First-principles data

compound & system & method & remark & ΔE_onset (O K-edge XAS, relative to the same atom without the defect) [eV] & change in oxygen K-edge X-ray absorption centroid energy from that of the same atom without the defect [eV] \\
\hline
amorphous InGaZnO4 cooled from the melt at 3 K/ps & O atom (of a hydroxyl; neighbours In at 2.11 Å (which has 6 O), In at 2.14 Å (6 O); H at 0.980 Å; 0.98 Å from the defect) at interstitial H (charge +1; as a hydroxyl; nearest metals In at 2.6 Å, Zn at 2.6 Å, In at 2.6 Å, Ga at 2.7 Å and Zn at 2.9 Å) & r2SCAN with a full core hole & such values missed their lab check; a learned potential made the glass; includes a lasting rearrangement of the glass & 1.68 & 0.95 \\